bare, unpassivated (001) surface of the monoclinic polymorph of HfO2, O atom (bonded to C and Al, and to Hf of the surface) of intact adsorbed AlMe2(OiPr), coverage 0.95 per nm² by r2SCAN ΔSCF on r2SCAN+rVV10 geometries (remark: its lab check passed, but had no case like this; the surface is metastable, as it has a lower form; at best metastable, as a reacted form is lower; a bond of the surface opens) → O 1s core ionization energy (relative to the vacuum level of the surface with no adsorbate, calibrated using one experimental peak) 537.56 eV, O 1s core-level shift with respect to the substrate line 1.51 eV, initial-state component of the O 1s binding energy shift with respect to the substrate line 0.81 eV, O 1s XPS shift due to final-state effects, measured from the substrate's own peak 0.70 eV
am-SiO2 with a surface OH concentration of 4.1 per nm², O atom (in C2H7O3Si; bonded to C and Si; accepting an H bond from O) of the adsorbed product of the step O-Si(OMe)3* + H2O → O-Si(OH)(OMe)2* + MeOH (earlier: Si(OMe)4 binds at O-H and loses OMe as MeOH), coverage 0.69 per nm² by PBEsol ΔSCF on r2SCAN+rVV10 geometries (remark: its lab check passed, but had no case like this; one small patch, and a learned potential made the glass; the surface is metastable, as it has a lower form; the product may have lower forms) → O 1s core ionization energy (relative to the vacuum level of the surface with no adsorbate, calibrated using one experimental peak) 538.43 eV, O 1s core-level shift with respect to the substrate line 0.27 eV
clean anatase TiO2(101), surface O atom (bonded to 2 Ti, and to Si of the adsorbate; 0.3 Å above the adsorbate-free surface's top heavy atom) beside reacted SiCl4 (split into Cl3Si (on O and Ti) and Cl (on Ti)), coverage 0.86 per nm² by PBEsol ΔSCF on r2SCAN+rVV10 geometries (remark: its lab check passed, but had no case like this; other products may be lower) → O 1s core ionization energy (relative to the vacuum level of the surface with no adsorbate, calibrated using one experimental peak) 536.87 eV, O 1s core-level shift with respect to the substrate line 1.20 eV
bare, unpassivated (-111) surface of the monoclinic polymorph of ZrO2, surface O atom (bonded to 2 Zr, and to Ti of the adsorbate; 0.1 Å above the adsorbate-free surface's top heavy atom) beside intact adsorbed TiCl4, coverage 0.75 per nm² by HSE06 ΔSCF on r2SCAN+rVV10 geometries (remark: its lab check passed, but had no case like this) → O 1s core ionization energy (relative to the vacuum level of the surface with no adsorbate, calibrated using one experimental peak) 536.08 eV, O 1s core-level shift with respect to the substrate line 0.90 eV
hydroxylated hexagonal (wurtzite) ZnO(10-10) with terminal OH at 3.0, bridging OH at 3.0 and H2O at 3.0 per nm², O atom (in CHO2; bonded to C, and to Zn of the surface) of reacted HCOOH (split into CHO2 (on Zn) and H (on O)), coverage 0.75 per nm² by PBEsol ΔSCF on r2SCAN+rVV10 geometries (remark: other products may be lower) → O 1s core ionization energy (relative to the vacuum level of the surface with no adsorbate, calibrated using one experimental peak) 536.54 eV, O 1s core-level shift with respect to the substrate line 1.50 eV
Mo(110)/monoclinic HfO2(010)/Mo(110) with an excess of 5.6 O atoms nm⁻², O atom (bonded to 1 Hf at 1.97 Å and 2 Mo at 2.03 to 2.09 Å; 3.4 Å from the defect's centre; 1.3 Å outside the electrode's outer plane) at Y on Hf's site (3.0 Å into the monoclinic HfO2(010) from the electrode's outer plane) in a stack by LAK ΔSCF on r2SCAN geometries (remark: atoms' shifts narrowly missed their lab check; one small model of the interface; atoms move off their sites; the oxide's binding energies are probably too high) → Fermi-level-referenced O 1s binding energy (calibrated with one measured line) 530.74 eV
hydroxylated (0001) surface of α-Al2O3 with a bridging OH density of 15.3 nm⁻², O atom (in CH3AlClO3; bonded to O and Al; accepting an H bond from O) of the adsorbed product of the step O-AlMeCl* + O3 → O-AlCl(OOOMe)* (earlier: AlMe2Cl monomer binds at O-H and loses Me as CH4), coverage 0.73 per nm² by r2SCAN ΔSCF on r2SCAN+rVV10 geometries (remark: its lab check passed, but had no case like this; the product may have lower forms; less sure, as electrons probably drifted into a level that the hole pulls down) → O 1s core ionization energy (relative to the vacuum level of the surface with no adsorbate, calibrated using one experimental peak) 536.10 eV, O 1s core-level shift with respect to the substrate line 1.86 eV, O 1s XPS shift due to final-state effects, measured from the substrate's own peak 0.14 eV
bare Cu2O(111), surface O atom (bonded to 2 Cu, and to Si of the adsorbate; 0.3 Å above the adsorbate-free surface's top heavy atom) beside reacted SiH4 (split into SiH3 (on Cu and O) and H (on Cu)), coverage 0.81 per nm² by HSE06 ΔSCF on r2SCAN+rVV10 geometries (remark: its lab check passed, but had no case like this; another termination may be more stable; the surface is metastable, as it has a lower form; includes a rearrangement of the slab; other products may be lower) → O 1s core ionization energy (relative to the vacuum level of the surface with no adsorbate, calibrated using one experimental peak) 536.17 eV, O 1s core-level shift with respect to the substrate line 0.50 eV
amorphous HfO2 layer between (001)-oriented Ti3AlC electrodes, O atom (bonded to 1 Ti at 2.01 Å and 2 Hf at 2.02 to 2.16 Å; 2.8 Å from the defect's centre; 2.2 Å into the amorphous HfO2 from the electrode's outer plane) at C on O's site (0.4 Å outside the electrode's outer plane) in a stack by r2SCAN ΔSCF (remark: atoms' shifts narrowly missed their lab check; one small model of the interface; includes a wider rearrangement of the stack; atoms move off their sites; the stack's own moments are left out; the oxide's binding energies are probably too high) → Fermi-level-referenced O 1s binding energy (calibrated with one measured line) 530.83 eV
bare Pd(111) surface, O atom (bonded to H and C, and to Pd of the surface) of intact adsorbed MeOH, coverage 0.95 per nm² by RPBE ΔSCF on r2SCAN+rVV10 geometries → O 1s core-level binding energy relative to E_F (calibrated against one experimental peak) 532.59 eV
clean, dimerized Si0.5Ge0.5(100) with p(2x2) dimer buckling, O atom (bonded to 2 Si of the surface) of reacted N2O (split into N2 (with no bond to the surface) and O (on Si)), coverage 0.82 per nm² by r2SCAN ΔSCF on r2SCAN+rVV10 geometries (remark: one random arrangement of the alloy; other products may be lower) → O 1s core ionization energy (relative to the vacuum level of the surface with no adsorbate, calibrated using one experimental peak) 536.13 eV
bare β-Ga2O3(010), surface O atom (bonded to Ga, and to Hf of the adsorbate; 0.8 Å above the adsorbate-free surface's top heavy atom) beside the adsorbed product of the step Hf(NMe2)4 → Hf(NMe2)3* + NMe2*, coverage 0.73 per nm² by HSE06 ΔSCF on r2SCAN+rVV10 geometries (remark: its lab check passed, but had no case like this; the surface is metastable, as it has a lower form; the product may have lower forms) → O 1s core ionization energy (relative to the vacuum level of the surface with no adsorbate, calibrated using one experimental peak) 536.52 eV, O 1s core-level shift with respect to the substrate line 0.23 eV
hydroxylated hexagonal La2O3(0001), with 10.0 OH per nm², surface O atom (bonded to 3 La, and to Al of the adsorbate; 0.4 Å below the adsorbate-free surface's top heavy atom) beside the adsorbed product of the step O-H* + O-AlMe2* → (O)2AlMe* + CH4 (earlier: AlMe3 monomer binds at O-H and loses Me as CH4), coverage 0.83 per nm² by HSE06 ΔSCF on r2SCAN+rVV10 geometries (remark: its lab check passed, but had no case like this; one of several forms of this termination; the surface is metastable, as it has a lower form; the product may have lower forms; a little less sure, as it converged slowly) → O 1s core ionization energy (relative to the vacuum level of the surface with no adsorbate, calibrated using one experimental peak) 532.61 eV
bare Al(111) surface, O atom (bonded to 3 Al of the surface; one of 2 alike) of the adsorbed product of the step O2 → O* + O* (O2 dissociates at its O-O bond), coverage 0.91 per nm² by r2SCAN ΔSCF on r2SCAN+rVV10 geometries (remark: its lab check passed, but had no case like this; the product may have lower forms) → O 1s core-level binding energy relative to E_F (calibrated against one experimental peak) 530.99 eV